Computed values

With r2SCAN+rVV10, we obtain for rock-salt MgO ((111) film clamped to the lattice of NbN, space group R-3m, pseudocubic axes a ≤ b ≤ c) (remark: not checked against measurements; from finite fields, so perhaps 2-3% low) an ε∞ along a of 3.00, a high-frequency relative permittivity ε∞ in the b direction of 3.00 and an electronic (ion-clamped) permittivity along c of 3.00.

Calculations on perovskite SrHfO3 with 2 substitutional La_Sr and 1 V_Sr in 8 formula units (lowest in energy of the configurations tested, no applied stress, space group Pm, referred to pseudocubic axes a ≤ b ≤ c) with PBEsol (remark: the same calculation in PBEsol on the r2SCAN+rVV10 structure missed its lab check) yield an ε∞ along a of 4.50, a high-frequency relative permittivity ε∞ in the b direction of 4.48 and an electronic (ion-clamped) permittivity along c of 4.51.

Calculations on anatase TiO2 with 1 Ca for Ti and 2 F for O in 16 formula units (lowest arrangement found, stress-free, space group P-4m2, the ideal anatase cell's axes a ≤ b) with PBEsol (remark: the same calculation in PBEsol on the r2SCAN+rVV10 structure missed its lab check) yield an ε∞ along a of 6.17, a high-frequency relative permittivity ε∞ in the b direction of 6.17 and an electronic (ion-clamped) permittivity along c of 5.84.

With PBEsol, we obtain for TiO2 (rutile) ((100) film strained 50% of the way to the lattice of SnO2, space group Pnn2, the ideal rutile cell's axes) (remark: the same calculation in PBEsol on the r2SCAN+rVV10 structure missed its lab check) an ε∞ along a of 6.94, a high-frequency relative permittivity ε∞ in the b direction of 7.33 and an electronic (ion-clamped) permittivity along c of 7.55.

Calculations on TiO2 in the rutile structure with Sn occupying 1 of the Ti sites in 8 formula units (stress-free, space group C2/m, the ideal rutile cell's axes a ≤ b) with LDA (remark: the same calculation in PBEsol on the r2SCAN+rVV10 structure missed its lab check) yield an ε∞ along a of 6.89, a high-frequency relative permittivity ε∞ in the b direction of 6.89 and an electronic (ion-clamped) permittivity along c of 8.12.

Calculations on the anatase polymorph of TiO2 with 1 O-site vacancy and substitution of 2 Ti by Sc per 8 formula units (lowest in energy of the arrangements tried, cell shape and volume relaxed, space group P1, parent anatase cell axes with a ≤ b) with LDA (remark: the same calculation in PBEsol on the r2SCAN+rVV10 structure missed its lab check; the anatase cell is probably only metastable; the anatase cell is partly reconstructed) yield an ε∞ along a of 5.63, a high-frequency relative permittivity ε∞ in the b direction of 5.44 and an electronic (ion-clamped) permittivity along c of 5.65.

Calculations on (Bi, H) co-doped anatase TiO2 (1 Bi_Ti + 1 H_i in 8 f.u.) (lowest in energy of the arrangements tried, cell shape and volume relaxed, space group P1, parent anatase cell axes with a ≤ b) with PBEsol (remark: the same calculation in PBEsol on the r2SCAN+rVV10 structure missed its lab check) yield an ε∞ along a of 6.28, a high-frequency relative permittivity ε∞ in the b direction of 6.70 and an electronic (ion-clamped) permittivity along c of 6.24.

With PBEsol, we obtain for anatase TiO2 with 2 Al for Ti and 1 O vacancy in 16 formula units (lowest arrangement found, stress-free, space group P2/m, the ideal anatase cell's axes a ≤ b) (remark: the same calculation in PBEsol on the r2SCAN+rVV10 structure missed its lab check) an ε∞ along a of 6.11, a high-frequency relative permittivity ε∞ in the b direction of 5.91 and an electronic (ion-clamped) permittivity along c of 5.71.

With PBEsol on r2SCAN+rVV10 geometries, we obtain for rutile TiO2 with 1 Ba_Ti and 2 H_i per 16-f.u. cell (lowest-energy configuration found, relaxed to zero stress, space group P1, parent rutile axes with a ≤ b) (remark: this method missed its lab check; the rutile cell is partly reconstructed; the rutile cell can't hold a distortion that may lower it) an ε∞ along a of 6.45, a high-frequency relative permittivity ε∞ in the b direction of 6.53 and an electronic (ion-clamped) permittivity along c of 7.50.

Calculations on anatase TiO2 with 1 Ga for Ti and 1 interstitial H in 16 formula units (lowest arrangement found, stress-free, space group P1, the ideal anatase cell's axes a ≤ b) with PBEsol (remark: the same calculation in PBEsol on the r2SCAN+rVV10 structure missed its lab check) yield an ε∞ along a of 6.64, a high-frequency relative permittivity ε∞ in the b direction of 6.52 and an electronic (ion-clamped) permittivity along c of 6.02.

Calculations on perovskite-phase CaTiO3 ((001) layer biaxially strained by +1%, P1 space group, pseudocubic a axis no longer than b) with PBEsol (remark: the same calculation in PBEsol on the r2SCAN+rVV10 structure missed its lab check) yield an ε∞ along a of 6.07, a high-frequency relative permittivity ε∞ in the b direction of 6.07 and an electronic (ion-clamped) permittivity along c of 6.22.

Calculations on anatase-type TiO2 with Ti-site co-doping by 1 Ga and 1 P per 16 formula units (lowest in energy of the arrangements tried, cell shape and volume relaxed, space group P1, parent anatase cell axes with a ≤ b) with PBEsol (remark: the same calculation in PBEsol on the r2SCAN+rVV10 structure missed its lab check) yield an ε∞ along a of 6.47, a high-frequency relative permittivity ε∞ in the b direction of 6.09 and an electronic (ion-clamped) permittivity along c of 5.72.

Calculations on rutile TiO2 with 2 Al for Ti and 1 O vacancy in 8 formula units (lowest arrangement found, (101) film at +2% biaxial strain, space group P1, the ideal rutile cell's axes) with LDA (remark: the same calculation in PBEsol on the r2SCAN+rVV10 structure missed its lab check) yield an ε∞ along a of 5.47, a high-frequency relative permittivity ε∞ in the b direction of 5.51 and an electronic (ion-clamped) permittivity along c of 6.51.

With PBEsol, we obtain for anatase TiO2 with 2 Sc for Ti and 2 F for O in 8 formula units (lowest arrangement found, stress-free, space group C2/m, the ideal anatase cell's axes a ≤ b) (remark: the same calculation in PBEsol on the r2SCAN+rVV10 structure missed its lab check) an ε∞ along a of 5.29, a high-frequency relative permittivity ε∞ in the b direction of 5.74 and an electronic (ion-clamped) permittivity along c of 4.86.

With PBEsol, we obtain for RP-structured Ca4Ti3O10 (SG P21/c, stress = 0, ideal RP axes a ≤ b) (remark: the same calculation in PBEsol on the r2SCAN+rVV10 structure missed its lab check; the Ruddlesden-Popper cell can't hold tilts that may lower it) an ε∞ along a of 5.68, a high-frequency relative permittivity ε∞ in the b direction of 5.68 and an electronic (ion-clamped) permittivity along c of 5.49.

With LDA, we obtain for perovskite SrTiO3 ((111) film clamped to the lattice of SrVO3, space group P-1, pseudocubic axes a ≤ b ≤ c) (remark: the same calculation in PBEsol on the r2SCAN+rVV10 structure missed its lab check) an ε∞ along a of 6.30, a high-frequency relative permittivity ε∞ in the b direction of 6.31 and an electronic (ion-clamped) permittivity along c of 6.31.

With PBEsol on r2SCAN+rVV10 geometries, we obtain for perovskite SrTiO3 with 1 Ti replaced by Zr in a supercell of 4 formula units ((001) film coherently strained to SrMoO3, space group P1, pseudocubic axes with a ≤ b) (remark: this method missed its lab check; for one orientation of the dopants) an ε∞ along a of 5.55, a high-frequency relative permittivity ε∞ in the b direction of 5.56 and an electronic (ion-clamped) permittivity along c of 5.50.

With PBEsol, we obtain for TiO2:Ga,Ta (rutile, 1 Ga_Ti + 1 Ta_Ti in 8 f.u.) (stress-free Cm structure, most stable atomic arrangement found, ideal rutile cell setting (a ≤ b)) (remark: the same calculation in PBEsol on the r2SCAN+rVV10 structure missed its lab check) an ε∞ along a of 6.52, a high-frequency relative permittivity ε∞ in the b direction of 6.52 and an electronic (ion-clamped) permittivity along c of 7.63.

Calculations on a rutile TiO2/ZrO2 (110) superlattice (space group P-1, 2 cation layers alternating with 2, stress-free, rutile prototype axes with b ≥ a) with LDA (remark: the same calculation in PBEsol on the r2SCAN+rVV10 structure missed its lab check) yield an ε∞ along a of 5.60, a high-frequency relative permittivity ε∞ in the b direction of 5.58 and an electronic (ion-clamped) permittivity along c of 6.48.

With PBEsol, we obtain for RP-structured Sr4Ti3O10 ((001) film at +2% biaxial strain, space group Aea2, the ideal Ruddlesden-Popper cell's axes a ≤ b) (remark: the same calculation in PBEsol on the r2SCAN+rVV10 structure missed its lab check) an ε∞ along a of 5.37, a high-frequency relative permittivity ε∞ in the b direction of 5.37 and an electronic (ion-clamped) permittivity along c of 5.42.

Calculations on Ca-substituted rutile TiO2 (8-f.u. supercell, 1 Ca_Ti, 1 oxygen vacancy) (stress-free Cm structure, most stable atomic arrangement found, ideal rutile cell setting (a ≤ b)) with LDA (remark: the same calculation in PBEsol on the r2SCAN+rVV10 structure missed its lab check) yield an ε∞ along a of 5.76, a high-frequency relative permittivity ε∞ in the b direction of 5.76 and an electronic (ion-clamped) permittivity along c of 6.37.

With PBEsol on r2SCAN+rVV10 geometries, we obtain for rutile TiO2 with 1 Pb for Ti and 1 O vacancy in 8 formula units (lowest arrangement found, stress-free, space group Cm, the ideal rutile cell's axes a ≤ b) (remark: this method missed its lab check; the rutile cell is partly reconstructed) an ε∞ along a of 6.67, a high-frequency relative permittivity ε∞ in the b direction of 6.67 and an electronic (ion-clamped) permittivity along c of 7.33.

Calculations on rutile TiO2 with 1 Ba for Ti and 1 O vacancy in 12 formula units (lowest arrangement found, stress-free, space group P1, the ideal rutile cell's axes a ≤ b) with LDA (remark: the same calculation in PBEsol on the r2SCAN+rVV10 structure missed its lab check; the rutile cell is probably only metastable; the rutile cell is partly reconstructed; the rutile cell can't hold a distortion that may lower it) yield an ε∞ along a of 6.34, a high-frequency relative permittivity ε∞ in the b direction of 6.48 and an electronic (ion-clamped) permittivity along c of 7.38.

With PBEsol on r2SCAN+rVV10 geometries, we obtain for perovskite-phase LaScO3 ((001) layer biaxially strained by -1%, P21/m space group, pseudocubic a axis no longer than b) (remark: this method missed its lab check) an ε∞ along a of 5.14, a high-frequency relative permittivity ε∞ in the b direction of 5.00 and an electronic (ion-clamped) permittivity along c of 5.14.